First-principles data

Li2CdGeO4 (I-42m)
functional: r2SCAN
formation energy: -1.93 eV/atom

cubic Pd2NbLi (#225)
functional: r2SCAN, from the optical spectrum
plasma energy of the free electrons: 4.59 eV

anti-La2O3-type Mg3N2
functional: HSE06
formation energy: -0.65 eV/atom
lab value: Mg3N2 (Ia-3): formation enthalpy = -461.1 kJ/mol (298 K)

trigonal YLiSe2 (#156)
functional: r2SCAN+rVV10
formation energy: -1.93 eV/atom

monoclinic ZnNaCsTe2 (#15)
functional: HSE06
theoretical band gap: 2.74 eV

tetragonal TaUFrO6 (#91)
functional: r2SCAN
bulk modulus: 98 GPa

LaSbO4 (Cmc21)
functional: HSE06
formation energy: -2.40 eV/atom

orthorhombic ScBiO4 (#65)
functional: r2SCAN, from the elastic constants
longitudinal sound speed of a polycrystal: 6.30 km/s
shear sound speed of a polycrystal: 3.41 km/s
Debye temperature from the elastic constants: 469 K